DFT results

Q: What does revPBE+D3(BJ) give for Bi2SSeTe (R3m) (remark: doubtful: it includes the strain energy of another functional's geometry)?
A: The formation energy per atom is -0.41 eV atom⁻¹.

Task: estimate the r²SCAN result for TiHf₃La₄O₁₄ (R3̄m, no. 166).
Answer: formation energy per atom -3.87 eV atom⁻¹

Task: estimate the PBEsol result for SnGe (R3̄m, no. 166).
Answer: formation energy per atom 0.10 eV atom⁻¹

Task: estimate the LDA result for K2Pb3P (R-3m).
Answer: formation energy per atom -0.20 eV atom⁻¹